First-principles data

crystal; symmetry; case; theory; remark; result
N₃Ti₂Y; I4/mmm, no. 139; -; r2SCAN+SOC; -; density of states within about 0.2 eV of the Fermi energy 0.403 states/eV per atom
Pb₆SSeTe₄; C2/m, no. 12; -; r2SCAN; doubtful; electron band mass 0.15 mₑ
Ge₃Si; R3m, no. 160; -1.5% isotropic strain within the (0001) plane; r2SCAN+rVV10; -; calculated energy gap 0.55 eV
GePtSi; Imm2, no. 44; -; PET-OMat-S (machine-learned potential); -; heat of formation -0.06 eV/atom
AlCMoTa; P-6m2, no. 187; -; PBEsol; -; "elastic tensor component C33 333.8 GPa; elastic tensor component C44 153.1 GPa; Voigt-Reuss-Hill Poisson ratio ν_VRH 0.234; longitudinal sound speed in the polycrystalline material 6.253 km/s; polycrystalline shear wave velocity 3.684 km/s; Debye temperature ΘD from the average sound velocity 508.9 K"
Cs₄H₄S₃Te; Cm, no. 8; -; PBE0; -; calculated energy gap 3.02 eV
BaOTeZn; P6₃mc, no. 186; -; PET-OMAD-S (machine-learned potential); -; bulk modulus 45 GPa
Al₃Ir₂Rh; Cmmm, no. 65; (001) biaxial strain, ε∥ = +2%, ε⊥ = 0; r2SCAN; -; "average nearest-neighbor distance 2.619 Å; minimum distance from Ir to its nearest neighbors 2.621 Å; largest Ir–ligand distance in the first coordination shell 2.630 Å"
In₄MgPd₂Sr; Immm, no. 71; -; HSE06; -; density of states within about 0.2 eV of the Fermi energy 0.334 states/eV per atom
SrSnO3; R-3c; -; PBEsol; -; lowest optical-branch frequency at the BZ center (negative for an imaginary mode) -32.61 cm-1
BeSTe₂Zn₂; P6₃mc, no. 186; -; PBEsol; -; "elastic tensor component C13 32.92 GPa; elastic tensor component C33 131.3 GPa; elastic tensor component C44 23.71 GPa; Voigt-Reuss-Hill Poisson ratio ν_VRH 0.286; longitudinal sound speed in the polycrystalline material 4.400 km/s; polycrystalline shear wave velocity 2.409 km/s"
BBa₃O₃Sb; P6₃/mmc, no. 194; -; HSE06; -; calculated energy gap 2.38 eV